DFT results

Task: estimate the AM05 result for In$_{5}$Al$_{2}$As$_{4}$P$_{3}$ in R3m ([1-100], [0001] shear strain component = +6.75%).
Answer: calculated band gap 0.24 eV

Q: What does r²SCAN+SOC give for CdZnGe2Sb4 in I-4 (on the lattice of CdZnSn2Sb4)?
A: The calculated band gap is 0.00 eV.